Calculated properties

When an O atom (bonded to 2 In and 1 Ga at 1.88 to 2.20 Å) in amorphous In-Ga oxide (In:Ga = 1:5) (defect-free, quenched sample 6) is calculated with r2SCAN (remark: such values missed their lab check; a learned potential made the glass), the quadrupole coupling C_Q of ¹⁷O is 6.18 MHz and the field-gradient asymmetry η is 0.49.

When diffusion of the pair of substitutional Ge and a vacancy on Al sites along the Σ5 (310)[001] symmetric tilt grain boundary in CsCl-type IrAl is calculated with PBEsol (remark: not checked against measurements), the migration barrier (along [001]) is 1.23 eV, the migration barrier (along [1-30]) is 3.90 eV, the migration barrier in the easiest direction minus the bulk's is -1.32 eV and the migration barrier in the easiest direction minus the bulk's, plus the segregation energy is -1.91 eV.

We ran harmonic transition-state theory on optB88-vdW//rev-vdW-DF2 on SiI₃* dissociation to SiI₂* + I* on the Ti₅Si₃(0001) surface exposing both Si and Ti (remark: the same calculation in rev-vdW-DF2 missed its lab check on barriers; the program warned about an electronic state; the barrier may be far too high, as the path may not begin at the reactant's lowest pose; no saddle, as the path falls straight to the products; further bonds break past the saddle) and found that its log10 of the forward rate constant in s⁻¹ (200 °C) is 9.8, its log10 of the forward rate constant in s⁻¹ (300 °C) is 10.4, its log10 of the forward rate constant in s⁻¹ (400 °C) is 10.8 and its log10 of the backward rate constant in s⁻¹ (300 °C, per site at unit coverages) is -2.4.

When polar orthorhombic (Pca21) HfO₂ with Y on 6.25% of the cation sites and Nb on 6.25% of the cation sites (film orientation (001), biaxial strain 0%, one Hf₂₈Y₂Nb₂O₆₄ SQS, switching path: uniform, via Pbcm, oxygen through the cation planes) is calculated with r2SCAN (remark: not checked against measurements), the switching barrier is 172.1 meV per formula unit, the energy of the reversed state relative to the start, with the dopants left in place is 1.1 meV per formula unit and the spontaneous polarization (half the charge switched along c) is 69.4 μC/cm².

When interstitial N at the 52.2° Σ75 asymmetric GB in bcc Mo with (3 4̄ 0)/(2 1̄1 10) planes (MLIP stability rank 133/147 (rank 1 most stable), solute coverage 0.67 atoms/nm²) is calculated with PBEsol + Landauer transport (remark: the same calculation in r2SCAN missed its lab check on pure metals' clean boundaries), the specific resistance added to the clean boundary's is 0.011 fΩ m², the specific resistance is 0.917 fΩ m², the mean electron reflection probability (incident from the (3 -4 0) grain) is 53.1 %, the mean electron reflection probability (incident from the (2 -11 10) grain) is 52.4 % and the Landauer conductance per area is 0.5748 ×10¹⁵ S/m².

We ran r2SCAN on an O atom (neighbours Ga at 1.82 Å (which has 4 O), Ga at 1.85 Å (4 O), In at 2.30 Å (4 O); 3.62 Å from the defect) at an O vacancy (charge 0; the missing O was bonded to 1 In and 3 Ga; nearest metals Ga at 1.4 Å, In at 2.0 Å, Ga at 2.3 Å, Ga at 2.6 Å and Ga at 3.5 Å) in amorphous In-Ga-Zn-O (In:Ga:Zn = 1:2:1) (remark: not checked against measurements; a learned potential made the glass; with the core hole its sign may differ) and found that its initial-state O 1s binding-energy shift (relative to its element's mean in the defect-free film) is -0.04 eV and its initial-state O 1s binding-energy shift (relative to the same atom without the defect) is -0.45 eV.

We ran HSE06 on a gallium monovacancy paired with a calcium-on-gallium substitution (V_{Ga}–Ca_{Ga}) in β-gallium(III) oxide (C2/m, no. 12) (charge -1, spin 1/2, on the Ga site with 4 O at a mean 1.84 Å and the Ga site with 6 O at a mean 2.00 Å, about C1 symmetry, nucleus: O with 1 O at 1.30 Å and 1 Ga at 1.97 Å, 1.3 Å from the atom with the most spin) and found that its isotropic ¹⁷O hyperfine coupling a is -44.6 MHz, its axial ¹⁷O hyperfine coupling b (A∥ = a + 2b) is -82.5 MHz, its quadrupole coupling eQVzz/h of ¹⁷O is -13.8 MHz, its field-gradient asymmetry η is 0.80, its net spin on the atom (in its Voronoi cell) is 0.468 electrons and its net s spin on the atom (in its PAW sphere) is 0.008 electrons.

When an O atom (bonded to C; one of 2 alike) of intact adsorbed dicobalt hexacarbonyl tert-butylacetylene on pristine (001) facet of C54-type TiSi₂ (coverage 0.64 × 10¹⁴ cm⁻²) is calculated with r²SCAN+rVV10 (remark: the thin slab distorts; the surface is metastable, as it has a lower form; partly dissociated, with a bond stretched by over 18%), the bond length O-C is 1.14 Å and the height above the adsorbate-free surface's top heavy atom is 4.3 Å.

We ran HSE06 on Ga at the Al site near the GaN(0001) interface with Al₂O₃ on top (interface 1, GaN (0001) (Ga face)/amorphous Al₂O₃, d = 2.2 Å into the Al₂O₃, site bonded to 5 O atoms) (remark: one site in one model; shallow levels aren't counted; includes a wider rearrangement of the stack) and found that its stable charge across the gap of GaN is 0.00 e.

We ran r2SCAN on brittle cleavage parallel to the (0001) crystallographic plane of beryllia (P6₃mc, no. 186) (wurtzite, cleaved between planes 1.65 Å apart, Be-terminated on one face and O-terminated on the other) and found that its density of broken bonds is 15.9 per nm² and its longitudinal elastic stiffness along the plane's normal is 491 GPa.

We ran HSE06 on r²SCAN geometries on an O atom (bonded to 3 In at 2.12 to 2.21 Å) in amorphous In2O3 (defect-free, quenched sample 5) (remark: such values missed their lab check; a learned potential made the glass) and found that its quadrupole coupling C_Q of ¹⁷O is -3.14 MHz.

We ran HSE06 on r²SCAN geometries on a Ga atom (neighbours O at 1.83, 1.83, 1.86 and 1.86 Å; nearest metal Ga at 3.05 Å; 4.16 Å from the defect) at an O vacancy with one H 3.2 Å away (charge 0; as H on metal; the missing O was bonded to 2 Ga and 1 Zn; the metals nearest to the vacant site are Ga at 1.6 Å, Zn at 1.7 Å, Zn at 2.6 Å, Ga at 3.1 Å and Ga at 3.2 Å) in amorphous Ga-Zn-O with Ga:Zn = 1:1 (remark: a learned potential made the glass; this form is never the stable one in HSE06) and found that its net s spin on the atom (in its PAW sphere) is 0.002 electrons, its net p spin on the atom (in its PAW sphere) is 0.002 electrons and its net d spin on the atom (in its PAW sphere) is 0.001 electrons.

We ran rev-vdW-DF2 on HCl adsorbed on Si-terminated tetragonal WSi2(112) precovered with 7.2 O per nm² (1.24 nm² cell) (remark: the surface itself rearranges; the layer rearranges into a lower form than its reference; the layer has a lower arrangement that the search missed; the search may have missed a lower arrangement of the layer; may include a further rebuilding of the surface) and found that its Cl-H bond length within the adsorbate is 1.31 Å.

When C_O + H near the interface of amorphous HfO₂ on amorphous InGaZnO₄ (0.9 Å into the a-InGaZnO₄ from interface 1) is calculated with r2SCAN (remark: one site in one model; the glass itself may hold the carrier; the passivant doesn't stay bonded at the defect; includes a wider rearrangement of the stack; an unsure charge correction; its depth differs with its charge; the same calculation in HSE06 missed its lab check), the transition level above valence band of amorphous InGaZnO4 (+7/+5) is 0.70 eV.

When a cadmium-on-gallium substitution (Cd_{Ga}) in gallium(III) nitride (charge 0, spin 1/2, about Cs symmetry, nucleus: Ga with 4 N at 1.91 to 1.95 Å, 4.77 Å from the atom with the most spin, mean of 2 alike) is calculated with DD-PBE0 on HSE06 geometries, the quadrupole coupling eQVzz/h of ⁶⁹Ga is -8.32 MHz and the net spin on the atom (in its Voronoi cell) is 0.000 electrons.

We ran LAK on r²SCAN geometries on a Zn atom (bonded to 5 O; to 6 O without the defect; 2.30 Å from the defect) at an O vacancy holding one H (charge -1; as H on metal; the missing O was bonded to 4 Zn; nearest metals Zn at 1.7 Å, Zn at 1.8 Å, Zn at 2.3 Å, Zn at 3.2 Å and Zn at 3.4 Å) in amorphous In-Zn oxide (In:Zn = 1:2) (remark: such values missed their lab check; a learned potential made the glass; it may ionize in a larger cell; metals trap two of the electrons, and in HSE06 such forms are almost never as stable as charge +1; includes a lasting rearrangement of the glass) and found that its quadrupole coupling C_Q of ⁶⁷Zn is -22.0 MHz.

We ran transition-state theory on HSE06-D3(BJ)//r²SCAN+rVV10 on the reaction O-H* + BCl3 → O-BCl2* + HCl (first ligand exchange) on hydroxylated monoclinic HfO2(-111), with 2.3 terminal OH, 2.3 bridging OH and 2.3 H2O per nm² (1.31 nm² cell) (remark: r2SCAN+rVV10 missed its lab check on barriers; a lower path may exist; other bonds change too) and found that its log10 of the rate constant of crossing the barrier in s⁻¹ (from the adsorbed state, 100 °C) is -2.5, its log10 of the rate constant of crossing the barrier in s⁻¹ (from the adsorbed state, 200 °C) is 0.9, its log10 of the rate constant of crossing the barrier in s⁻¹ (from the adsorbed state, 300 °C) is 3.1 and its log10 of the rate constant of crossing the barrier in s⁻¹ (from the adsorbed state, 400 °C) is 4.7.

When gaseous MoOCl(NEtMe) (name: chloro(ethylmethylamido)oxomolybdenum) is calculated with binary-encounter-Bethe (BEB) theory on G0W0 levels//ωB97X-D3(BJ) (remark: not checked against measurements; a ground state's spin is unsure), the total electron-impact ionization cross section at 50 eV is 20.1 Å², the total electron-impact ionization cross section at 70 eV is 21.3 Å², the total electron-impact ionization cross section at 100 eV is 20.8 Å², the total electron-impact ionization cross section at 200 eV is 16.6 Å², the total electron-impact ionization cross section at 500 eV is 9.80 Å² and the total electron-impact ionization cross section at 1000 eV is 5.96 Å².

When the ligand transfer F* + SiBr4 → Br* + SiFBr3, which hands Br to a top Hf atom (originally bonded to 6 F) on HfF₄(100) facet (in-plane supercell area: 1.52 nm2) is calculated with transition-state theory on HSE06-D3(BJ)//r²SCAN+rVV10 (remark: r2SCAN+rVV10 missed its lab check on barriers), the log10 of the rate of crossing the barrier in s⁻¹ (from the gas at 1 Torr, per free site, 150 °C) is -3.9, the log10 of the rate of crossing the barrier in s⁻¹ (from the gas at 1 Torr, per free site, 250 °C) is -3.2, the log10 of the rate of crossing the barrier in s⁻¹ (from the gas at 1 Torr, per free site, 350 °C) is -2.7, the log10 of the rate constant of crossing the barrier in s⁻¹ (from the adsorbed state, 150 °C) is 1.8, the log10 of the rate constant of crossing the barrier in s⁻¹ (from the adsorbed state, 250 °C) is 3.7 and the log10 of the rate constant of crossing the barrier in s⁻¹ (from the adsorbed state, 350 °C) is 5.0.

We ran RPBE//r²SCAN+rVV10 on the reaction Al(PMe3)2* + 3 F* → Al vacancy + AlF3(PMe3)2(g) at a top Al atom (originally bonded to 5 F) on α-AlF₃(112̄0) (in-plane supercell area: 1.39 nm2) (remark: not checked against measurements; a state may be metastable) and found that its desorption energy of the etch product is -0.39 eV.

We ran RPBE//rev-vdW-DF2 on the reaction Rh(C2H4)2(acac)* → Rh(C2H4)(acac)* + C2H4* on Rh(111) precovered with 10.2 H per nm² (1.57 nm² cell, acac: acetylacetonate) (remark: DFT didn't follow the whole path) and found that its energy of the transition state relative to the gas-phase reactant is 1.19 eV.

We ran PBEsol ΔSCF on r²SCAN+rVV10 geometries on a C atom (bonded to 3 H and In, and to Ta of the surface; one of 2 alike) of intact adsorbed InMe3 on bare cubic TaN(100), distorted (coverage 0.65 per nm²) (remark: not checked against measurements; the thin slab distorts; the surface is metastable, as it has a lower form; the slab is probably too thin, so it may be 0.4 eV off; at best metastable, as a reacted form is lower) and found that its core-level C 1s binding-energy shift (relative to C bonded to 3 H and In in gaseous InMe3, after adding the adsorbate-free surface's work function) is -1.38 eV.

When Ga on Sn's site in rutile SnO2 (P42/mnm) (net spin 1 μB at charge 0 and 0 μB at charge -1) is calculated with HISS (remark: this method missed its lab check), the transition level above valence band (0/-1) is 1.37 eV and the transition level below conduction band (0/-1) is 2.68 eV.

We ran HSE06-D3(BJ)//r²SCAN+rVV10 on the reaction Si2H6(g) → SiH3* + SiH3* (dissociative adsorption; SiH3 goes to the Ge atom and SiH3 to the Ga atom) at the two atoms of one dimer (bare Ge and bare Ga) on otherwise hydrogen-covered germanium (001)-(2×1) surface (2.56 nm² simulation cell) (remark: not checked against measurements) and found that its adsorption energy before reaction (negative if bound) is -0.59 eV.

When Li on Al's site next to Ti on Al's site in wurtzite AlN (P63mc) (charge -2, spin 1/2, about Cs symmetry, nucleus: Al with 4 N at 1.85 to 1.90 Å, 3.21 Å from the atom with the most spin, mean of 2 alike) is calculated with HSE06, the quadrupole coupling eQVzz/h of ²⁷Al is -2.97 MHz, the field-gradient asymmetry η is 0.68, the net spin on the atom (in its Voronoi cell) is 0.004 electrons, the net s spin on the atom (in its PAW sphere) is 0.001 electrons, the net p spin on the atom (in its PAW sphere) is 0.001 electrons and the net d spin on the atom (in its PAW sphere) is 0.001 electrons.

When the reaction O-H* + (O)2SiH(NMe2)* → (O)3SiH* + HNMe2 (later ligand exchange; following O-H* + SiH(NMe2)3 → O-SiH(NMe2)2* + HNMe2 and then O-H* + O-SiH(NMe2)2* → (O)2SiH(NMe2)* + HNMe2; the grafted Si is bonded to two O of the surface) on hydroxylated α-Al₂O₃(0001) (15.3 bridging OH nm⁻²) (computational cell spanning 1.37 nm^2) is calculated with transition-state theory on HSE06-D3(BJ)//r²SCAN+rVV10 (remark: r2SCAN+rVV10 missed its lab check on barriers; a higher saddle may lie on the way), the log10 of the rate constant of crossing the barrier in s⁻¹ (100 °C) is 0.9, the log10 of the rate constant of crossing the barrier in s⁻¹ (200 °C) is 3.4, the log10 of the rate constant of crossing the barrier in s⁻¹ (300 °C) is 5.0 and the log10 of the rate constant of crossing the barrier in s⁻¹ (400 °C) is 6.1.

We ran HISS + transition-state theory with a kT/h prefactor on a Ga dangling bond (backed by three N) near the interface of SiO2 on the polar faces of GaN (0.7 Å into the GaN from interface 1, the Ga face, (0001), of GaN against SiO2, total charge 0, reaction: Ga• + NH3 → Ga-NH2 + H) (remark: one path at one site in one model; the dangling bond's spin starts on another atom; the released atom ends up bonded, not free; only one step of a longer route, starting from an intermediate; not checked against measurements) and found that its log10 of the zero-point-corrected forward rate per second (at 125 °C) is -3.9, its log10 of the zero-point-corrected forward rate per second (at 400 °C) is 3.2, its log10 of the zero-point-corrected reverse rate per second (at 125 °C) is 9.1 and its log10 of the zero-point-corrected reverse rate per second (at 400 °C) is 10.9.

We ran LAK on r²SCAN geometries on a Ga atom (neighbours O at 1.80, 1.89 and 1.89 Å; nearest metal In at 2.85 Å; 2.37 Å from the defect) with the most spin in its sphere at an O vacancy holding one H (charge 0; as H on metal; the missing O was bonded to 2 In, 1 Ga and 1 Zn; nearest metals In at 2.0 Å, Zn at 2.2 Å, Ga at 2.4 Å, In at 2.9 Å and Ga at 3.5 Å) in amorphous In-Ga-Zn oxide (In:Ga:Zn = 2:3:1) (remark: a learned potential made the glass; it may ionize in a larger cell; this form is never the stable one in HSE06) and found that its net s spin on the atom (in its PAW sphere) is 0.085 electrons, its net p spin on the atom (in its PAW sphere) is 0.101 electrons and its net d spin on the atom (in its PAW sphere) is 0.014 electrons.

We ran r²SCAN+rVV10 on polar orthorhombic (Pca21) ZrO₂ with Ba on 3.12% of the cation sites and Mo on 3.12% of the cation sites (stress-free, Zr₃₀BaMoO₆₄ SQS supercell, one configuration) and found that its effective coordination number of Ba is 7.0, its mean bond length of Ba is 2.496 Å, its effective coordination number of Zr is 6.6, its mean bond length of Zr is 2.144 Å, its effective coordination number of Mo is 5.7 and its mean bond length of Mo is 1.949 Å.

We ran r²SCAN+rVV10 on polar orthorhombic (Pca21) ZrO2 with Ge on 6.25% of the cation sites and Ti on 6.25% of the cation sites (stress-free, one quasi-random Zr28Ge2Ti2O64 cell) (remark: the polar phase is strongly distorted) and found that its mean Bader charge of Ge is 2.53 e, its mean Bader charge of Zr is 2.69 e, its mean Bader charge of Ti is 2.36 e and its mean Bader charge of O is -1.33 e.

We ran RPBE//r²SCAN+rVV10 on the etch step (*C)3Si• + FNO(g) → (*C)3SiF + NO(g) (the dangling bond taking F from FNO) on (0001) face of 4H-SiC with one hydrogen atom bonded to every surface silicon atom (lateral cell size: 0.98 nm²) (remark: r2SCAN+rVV10 missed its lab check on barriers; no saddle was found; on the hexagonally stacked one of this polytype's two terraces; semilocal DFT tends to lower or remove radicals' barriers) and found that its overall barrier (largest rise from any state to a later one, desorption included) is 0.00 eV.

When CH3O adsorbed on Ir(111) precovered with 9.7 O per nm² (1.03 nm² cell) is calculated with rev-vdW-DF2 (remark: the layer rearranges into a higher form than its reference, and a lower one may exist; the search may have missed a lower arrangement of the layer), the shortest bond from adsorbate O to surface Ir is 1.96 Å, the C-H bond length within the adsorbate is 1.10 Å and the C-O bond length within the adsorbate is 1.41 Å.